Simulation summary

monoclinic potassium thallium cadmium chloride (KTlCd$_{2}$Cl$_{6}$) (space group C2/c) / r²SCAN+rVV10 / enthalpy of formation: -1.52 eV per atom
orthorhombic Ta-Fe-Ni-Ru compound TaFeNiRu (space group Pmmm) / r²SCAN / magnetization M: 0.66 μB/atom
monoclinic barium magnesium phosphide (Ba$_{2}$Mg$_{2}$P$_{3}$) (space group C2/m) / r²SCAN+rVV10 / electron occupation of the 5p subshell per barium atom: 6.0 / centre of gravity of the occupied Ba 5p states with respect to the top of the valence band: -13.38 eV / electron occupation of the 3p subshell per phosphorus atom: 4.8 / centre of gravity of the occupied P 3p states with respect to the top of the valence band: -2.19 eV
Ca3B2N4 (space group C2/m) / r²SCAN / average atomic basin volume of calcium from Bader analysis: 12.5 Å³ / average atomic basin volume of boron from Bader analysis: 3.3 Å³ / average atomic basin volume of nitrogen from Bader analysis: 20.2 Å³
monoclinic Sr-Ag-Zn compound Sr$_{8}$Ag$_{2}$Zn (space group C2/m) / r²SCAN / Sr–Ag nearest-neighbor distance: 3.25 Å / Sr–Zn nearest-neighbor distance: 3.39 Å
orthorhombic Cs$_{2}$Pb$_{2}$ICl$_{5}$ (space group Amm2) / r²SCAN+rVV10 / effective mass of holes in the b direction: 0.20 m_0 / hole effective mass along a: 0.28 m_0 / hole effective mass along c: 0.40 m_0
In3SnTe4 (space group I4/mmm) / r²SCAN+rVV10 / ε$_{1}$ at 633 nm: 11 / Im(ε) at 633 nm: 17
orthorhombic calcium ruthenium boride (CaRu$_{2}$B$_{6}$) (space group Immm) / r²SCAN / B–B nearest-neighbor distance: 1.73 Å / Ru–B nearest-neighbor distance: 2.12 Å / Ca–B nearest-neighbor distance: 2.85 Å